Calculated properties

Compound  Space group  Theory  Result
Bi3GdO4Br4  P4mm, tetragonal  r2SCAN+rVV10  electron density of states mass 0.66 m_e; effective density of conduction states at 300 K 1.3e+19 per cm³; distance to the next conduction band of its spin 0.43 eV; hole mass 1.9 m_e; hole density of states mass 5.4 m_e; effective density of valence states at 300 K 3.2e+20 per cm³
cesium hexachlororhenate  Fm-3m, cubic  r2SCAN+rVV10  electron density of states mass 3.4 m_e; effective density of conduction states at 300 K 1.6e+20 per cm³; distance to the next conduction band of its spin 0.09 eV; hole mass 3.0 m_e; hole density of states mass 3.9 m_e; effective density of valence states at 300 K 1.9e+20 per cm³
Na3MgCo2O6  C2  r2SCAN+U  electron density of states mass 7.2 m_e; effective density of conduction states at 300 K 4.8e+20 per cm³; distance to the next conduction band of its spin 0.03 eV; hole mass 4.8 m_e; hole density of states mass 7.0 m_e; effective density of valence states at 300 K 4.6e+20 per cm³
C14H13PS  P21, monoclinic  r2SCAN+rVV10  electron density of states mass 3.5 m_e; effective density of conduction states at 300 K 1.6e+20 per cm³; distance to the next conduction band 0.02 eV; hole mass 13 m_e; hole density of states mass 15 m_e; effective density of valence states at 300 K 1.5e+21 per cm³
BiSr3NaO6  R-3c, rhombohedral  r²SCAN  electron density of states mass 0.50 m_e; effective density of conduction states at 300 K 8.8e+18 per cm³; distance to the next conduction band 0.73 eV; hole mass 3.4 m_e; hole density of states mass 6.5 m_e; effective density of valence states at 300 K 4.2e+20 per cm³
Zn4MnSe4S  Imm2  r²SCAN  electron density of states mass 0.19 m_e; effective density of conduction states at 300 K 2.1e+18 per cm³; distance to the next conduction band of its spin 0.53 eV; hole mass 0.96 m_e; hole density of states mass 1.7 m_e; effective density of valence states at 300 K 5.6e+19 per cm³
YCa2SbO6  R-3, rhombohedral  r²SCAN  electron density of states mass 0.46 m_e; effective density of conduction states at 300 K 7.8e+18 per cm³; distance to the next conduction band 1.07 eV; hole mass 2.5 m_e; hole density of states mass 5.4 m_e; effective density of valence states at 300 K 3.2e+20 per cm³
ordered Rb0.5K0.5LiS  P4mm, tetragonal  r²SCAN  electron density of states mass 0.37 m_e; effective density of conduction states at 300 K 5.7e+18 per cm³; distance to the next conduction band 0.68 eV; hole mass 1.6 m_e; hole density of states mass 3.5 m_e; effective density of valence states at 300 K 1.6e+20 per cm³
Sc2SrSe4  Pnma, orthorhombic  r2SCAN+rVV10  electron density of states mass 0.76 m_e; effective density of conduction states at 300 K 1.7e+19 per cm³; distance to the next conduction band 0.17 eV; hole mass 0.60 m_e; hole density of states mass 0.98 m_e; effective density of valence states at 300 K 2.4e+19 per cm³
C2H4AgN5O5  Cc, monoclinic  r2SCAN+rVV10  electron density of states mass 17 m_e; effective density of conduction states at 300 K 1.7e+21 per cm³; distance to the next conduction band 0.00 eV; hole mass 30 m_e; hole density of states mass 19 m_e; effective density of valence states at 300 K 2.1e+21 per cm³
copper diselenite  Pbcn, orthorhombic  r²SCAN  electron density of states mass 13 m_e; effective density of conduction states at 300 K 1.2e+21 per cm³; distance to the next conduction band of its spin 0.00 eV; hole mass 8.8 m_e; hole density of states mass 11 m_e; effective density of valence states at 300 K 9.7e+20 per cm³
UTlRbO4  I4mm, tetragonal  r²SCAN  electron density of states mass 37 m_e; effective density of conduction states at 300 K 5.6e+21 per cm³; distance to the next conduction band 0.07 eV; hole mass 2.7 m_e; hole density of states mass 3.2 m_e; effective density of valence states at 300 K 1.4e+20 per cm³